HISS + transition-state theory with r2SCAN prefactors run on O vacancy in amorphous Ga–Zn–O with a cation ratio Ga:Zn of 1:1, 162-atom sample no. 2 (remark: a learned potential made the glass; not checked against measurements; corrected for the glass's own relaxation) finished: log₁₀ D_eff (cm² s⁻¹) at 100 °C, accounting for trapping in charge state 0, with the Fermi level at the conduction-band minimum = -31.1, log₁₀ D_eff (cm² s⁻¹) at 200 °C, accounting for trapping in charge state 0, with the Fermi level at the conduction-band minimum = -24.9, log₁₀ D_eff (cm² s⁻¹) at 300 °C, accounting for trapping in charge state 0, with the Fermi level at the conduction-band minimum = -20.8, log₁₀ D_eff (cm² s⁻¹) at 400 °C, accounting for trapping in charge state 0, with the Fermi level at the conduction-band minimum = -18.0
ωB97M-V//ωB97X-D3(BJ) run on gas-phase dissociative ionization e⁻ + SiF3(NMe2) → SiF2(NMe2)⁺ + F + 2 e⁻ (remark: not checked against measurements) finished: 0 K thermochemical limit for the reaction = 14.00 eV
HSE06-D3(BJ)//r2SCAN+rVV10 run on clean Si(001)-2×1, strained by +3.0% in its plane, reaction Sb (adatom) + Si (top layer) → Sb (top layer) + Si (adatom) (incorporation of an adatom), 2.51 nm² cell (remark: a bare dimer is flat rather than buckled in some state; its k-points omit Γ, so the gap may be too wide; on this stretched face a flat dimer may be lower) finished: calculated gap of the thin slab with its surface states (with Sb as an adatom) = 0.61 eV, highest occupied level of the slab (with Sb as an adatom, relative to vacuum) = -5.10 eV, lowest unoccupied level of the slab (with Sb as an adatom, relative to vacuum) = -4.49 eV, calculated gap of the thin slab with its surface states (with Sb in the top layer, and the Si atom that it displaced as an adatom nearby) = 0.69 eV, highest occupied level of the slab (with Sb in the top layer, and the Si atom that it displaced as an adatom nearby, relative to vacuum) = -5.13 eV, lowest unoccupied level of the slab (with Sb in the top layer, and the Si atom that it displaced as an adatom nearby, relative to vacuum) = -4.44 eV
transition-state theory on r2SCAN on r2SCAN+rVV10 geometries run on p-OSG (SiCOH) with 2 CH3 per 3 Si (cell composition Si27C18O45H54), one Ar atom (remark: not checked against measurements; the glass is a bond-switching model; may be far too high, as there is hardly a barrier; uncertain by an order of magnitude or more; a real film may be far more permeable; in some cells the top is approximate, as no saddle converged) finished: lg P at 25 °C (permeability P in mol/(m·s·Pa), dilute permeant, median over 5 cells) = -12.5, lg P at 200 °C (permeability P in mol/(m·s·Pa), dilute permeant, median over 5 cells) = -12.6, lg P at 400 °C (permeability P in mol/(m·s·Pa), dilute permeant, median over 5 cells) = -12.5
GGA-PBEsol run on Ni_5/θ-TaN(0001) with 1 ML NH occupying the next N sites (remark: an idealized termination; the same calculation in r2SCAN+rVV10 missed its lab check; reactions weren't searched for, so a lower one may exist) finished: energy of the surface-bond-breaking configuration relative to the lowest-energy intact configuration = -1.30 eV
ωB97M-V/SMD//B3LYP-D4 with 12 explicit outer waters run on aqueous [Fe(OH)2(H2O)4], octahedral, quintet finished: mean total intrinsic atomic orbital (IAO) charge of the outer-shell waters = -0.10 e
rev-vdW-DF2//r2SCAN+rVV10 run on bare Ru(0001), reaction tBuCOOH → O2CtBu* + H* (by O-H scission; tBuCOOH = pivalic acid), 1.01 nm² cell (remark: not checked against measurements) finished: reaction energy from the separated reactants to the adsorbed products, with the surface annealed = -2.06 eV
B2GP-PLYP-D3(BJ)//ωB97X-D3(BJ) run on gas-phase dissociative electron attachment e⁻ + PMe2(OtBu) → PMe(OtBu)⁻ + CH3 (remark: not checked against measurements) finished: 0 K thermochemical limit for the reaction = 2.52 eV
optB88-vdW//rev-vdW-DF2 run on orthorhombic Ni2Si in Pnma, (100) facet, outer planes as cut: Si/Si/Ni/Ni at depths of 0.0/0.4/0.6/1.2 Å, axes: 5.0 × 3.7 × 7.0 Å (remark: not checked against measurements) finished: surface energy σ (at mid-range chemical potentials) = 2.09 J m⁻²
HSE run on wurtzite AlN in P63mc, P on Al's site, charge -1, spin 1/2, about Cs symmetry, nucleus: N with 4 Al at 1.88 to 1.91 Å, 3.29 Å from the atom with the most spin, mean of 2 alike (remark: this charge is never the stable one) finished: spin-up minus spin-down p occupation in the atom's PAW sphere = 0.007 electrons
optB88-vdW//rev-vdW-DF2 run on SiI4 adsorbed on Si-terminated tetragonal MoSi2(112) precovered with 7.3 Si per nm², 1.24 nm² cell (remark: the same calculation in rev-vdW-DF2 missed its lab check on clean surfaces; an adsorbate has partly split; an adsorbed state may be short-lived; the search may have missed a lower arrangement of the layer; it binds differently on the clean surface) finished: change in adsorption energy relative to the clean surface (positive = weaker binding) = 1.14 eV
ωB97M-V//ωB97X-D3(BJ) run on gas-phase dissociation Al(MeCp)Me2⁺ → AlMe2⁺ + MeCp (remark: not checked against measurements) finished: 0 K dissociation energy = 1.83 eV
r2SCAN+rVV10 run on one Ni adatom on free-standing 1L 1H-MoS2 with one substitutional Re (Re_Mo), at the transition state for passing through finished: distance of the atom from the monolayer mid-plane = 0.00 angstrom, QTAIM charge of Ni = 0.25 e, Hirshfeld atomic spin moment, Ni = 0.23 μ_B, net spin moment = 1 μ_B, distance of closest approach between Ni and Mo atoms = 2.22 angstrom, distance of closest approach between Ni and Re atoms = 2.23 angstrom
GGA-PBEsol run on rutile TiO2, (101) film at +0.5% biaxial strain, space group P1, the ideal rutile cell's axes (remark: the same calculation in r2SCAN+rVV10 missed its lab check; its symmetry isn't settled; r2SCAN+rVV10 missed a lab check of how strain shifts anatase's soft mode; undoped rutile TiO2 comes out much too soft) finished: soft phonon frequency for polarization along a = 115 1/cm, frequency of the soft mode polarized along b = 91 1/cm, frequency of the c-polarised soft phonon = 76 1/cm, ratio of the soft-mode dielectric strength to the ionic permittivity along a = 0.23, fraction of the b-axis ionic permittivity due to the soft mode = 0.15, relative contribution of the soft mode to the lattice dielectric constant along c = 0.16
r2SCAN-D4/SMD//B3LYP-D4 run on neutral Ga–P bond hydrolysis in Ga(OH)2(H2O)–PH2 (GaP cluster model) in water, 1 further explicit water, in pure water, hydrolysis (remark: this method missed its lab check; includes the metal's uptake of water; the metal may hold too few waters) finished: Gibbs free energy of the reactant complex relative to the separated reactants at 25 °C = -7.5 kJ/mol, Gibbs energy of the first transition state relative to the separated reactants (3 H transfers, 25 °C) = 48.6 kJ/mol, relative Gibbs free energy of the intermediate at 25 °C (bond not yet cleaved, nothing new on the metal centre apart from water, separated reactants = 0) = 10.5 kJ/mol, Gibbs energy of the second transition state relative to the separated reactants (Ga-O forms and Ga-P breaks, 25 °C) = 45.1 kJ/mol, ΔGPC relative to isolated reactants (T = 25 °C) = -1.2 kJ/mol
detailed balance with unit sticking on r2SCAN+rVV10//rev-vdW-DF2 run on Ir(CH2CHCH2)(CO)3 adsorbed on Al/Ir-terminated IrAl(110) (remark: the same calculation in rev-vdW-DF2 missed its lab check on binding energies; some starts fell apart, so it may be short-lived) finished: log10 of the desorption rate constant in s⁻¹ at 200 °C = -22.7, log10 of the desorption rate constant in s⁻¹ at 300 °C = -15.3, log10 of the desorption rate constant in s⁻¹ at 400 °C = -10.1